Simulation summary

Crystal	Space group	Case	Method	Computed band gap [eV]
TaTiCo3Al3	No. 25	-	AM05	0.00
In2Ga2GeO8	No. 12	-	PBEsol+D3(BJ)	1.55
Cd2Hg4S3Se3	P3m1	+2.4% biaxial strain in the (0001) plane	hybrid DFT (HSE06)	0.38
ScBiS3	P-1	P-1 order with 75% unlike pairs	hybrid DFT (HSE06)	2.31
SrAu2	No. 191	cell parameters taken from BaAu2	HSE12s	0.00
Mn2CoNi	No. 65	-	DFT (r2SCAN)	0.00
ScAg2InS4	No. 10	-	DFT (PBEsol)	0.82
CdPb3Se4	No. 121	-	hybrid DFT (HSE06)	1.39